Calculated properties

According to r2SCAN+rVV10, a surface O atom (bonded to 3 Mo, and to Ti of the adsorbate; 0.1 Å above the adsorbate-free surface's top heavy atom) beside reacted TiCl4 (split into Cl2Ti (on Mo and O) and 2 × Cl (on Mo)) on p(2×1)-O/Mo(110) (0.5 ML, threefold hollow) (adsorbed at a surface density of 0.89 × 10¹⁴ per cm²) (remark: other products may be lower) has an O-Mo bond length (min) of 2.07 Å, a largest bonded O–Mo distance of 2.16 Å and an O–Ti(ads) bond length of 1.93 Å.